V2Mo2C3 (C2/m), dilute Sn solute | r2SCAN | heat of solution of Sn 3.54 eV | heat of solution of Sn at saturation 3.54 eV | change of volume by one atom of Sn 4.3 Å³
A15 Nb3Si, isolated Sn impurity | PBEsol | heat of solution of Sn -1.05 eV | heat of solution of Sn at saturation -0.20 eV | change of volume by one atom of Sn 8.4 Å³